DFT results

Compound; Symmetry; Theory; Formation energy [eV/atom]
C12H8CoN10; C2/m; r²SCAN+rVV10; 0.2
tetragonal MnNiGa2; P4/mmm, no. 123; r²SCAN; -0.3
Chevrel-phase TlMo6S8; -; r²SCAN; -0.8
C10H10Cu3N4O12; P21/c; r²SCAN+rVV10; -0.7
monoclinic Sc2TiTe4; C2/m, no. 12; r²SCAN+rVV10; -1.3
HoZn5; P63/mmc; r²SCAN; -0.3
tetragonal KBaNpO4; I4mm, no. 107; r²SCAN; -3.0
triclinic CsTe2F9; P-1, no. 2; r²SCAN+rVV10; -2.5
orthorhombic Zr5Ga; Cmmm, no. 65; r²SCAN; -0.2
orthorhombic Ca6PtZn5; Cmmm, no. 65; r²SCAN; -0.3
Sr2Pd3Sb2; C2/m; r²SCAN; -0.8
orthorhombic ScMgSn; Pnma, no. 62; r²SCAN; -0.5